First-principles data

Formula  Theory  Remark  Thermochemical onset at 0 K [eV]
gas-phase EI fragmentation SeI4 + e⁻ → [SeI3]⁺ + I + 2e⁻  r2SCAN-D4//ωB97X-D3(BJ)  not checked against measurements  8.36
reaction GeCl3(OH)(g) + e⁻ → GeCl3(g) + OH⁻(g)  B2GP-PLYP-D3(BJ)//ωB97X-D3(BJ)  not checked against measurements  2.41